Computed values

1. MgMnTi2O6 [No. 146]: r2SCAN net spin moment 0.00 Bohr magnetons per atom
2. Ag3AsSe3 [No. 161]: r2SCAN net spin moment 0.00 Bohr magnetons per atom
3. platinous oxide (PtO) [No. 131]: r2SCAN+rVV10 net spin moment 0.00 Bohr magnetons per atom
4. NbNi5 [No. 216]: r2SCAN (remark: the magnetic order is undecided) net spin moment 0.12 Bohr magnetons per atom
5. ordered Ga0.5Al0.5N [No. 26]: r2SCAN net spin moment 0.00 Bohr magnetons per atom
6. Ir3Sn7 [No. 229]: PBEsol net spin moment 0.00 Bohr magnetons per atom
7. In2AlSb3 [No. 119]: r2SCAN+rVV10 net spin moment 0.00 Bohr magnetons per atom
8. ZnCr2O4 [Fd-3m]: r2SCAN net spin moment 0.00 Bohr magnetons per atom
9. Mn2V3O8 [P63mc]: r2SCAN net spin moment 0.00 Bohr magnetons per atom
10. (N2H6)(AsF3)F2 [Pnn2]: r2SCAN net spin moment 0.00 Bohr magnetons per atom
11. Zn2Sn2Sb3N [No. 5]: r2SCAN net spin moment 0.00 Bohr magnetons per atom
12. Mo6Co7 [No. 166]: r2SCAN (remark: the magnetic order is undecided) net spin moment 0.90 Bohr magnetons per atom
13. Ge3Te2Se [No. 164]: r2SCAN+rVV10 net spin moment 0.00 Bohr magnetons per atom
14. HfRh6Si3P [No. 187]: r2SCAN net spin moment 0.00 Bohr magnetons per atom
15. SiSe [Pnma]: r2SCAN net spin moment 0.00 Bohr magnetons per atom
16. ScFe4Al8 [I4/mmm]: r2SCAN net spin moment 0.51 Bohr magnetons per atom
17. PbBiSe2Br [No. 62]: HSE06 net spin moment 0.00 Bohr magnetons per atom
18. LiMgPtGe [No. 216]: r2SCAN net spin moment 0.00 Bohr magnetons per atom
19. C14 MgCo2 [P63/mmc]: r2SCAN net spin moment 1.07 Bohr magnetons per atom
20. Ru3IrO8 [No. 71]: r2SCAN net spin moment 0.04 Bohr magnetons per atom
21. Na2CoSe2 [No. 72]: r2SCAN net spin moment 0.00 Bohr magnetons per atom
22. Cu4MnSe4 [No. 121]: HSEsol (remark: the magnetic order is undecided) net spin moment 0.34 Bohr magnetons per atom
23. FeCoPt2 [No. 123]: r2SCAN net spin moment 1.50 Bohr magnetons per atom
24. LiMgH3 [No. 161]: r2SCAN+rVV10 net spin moment 0.00 Bohr magnetons per atom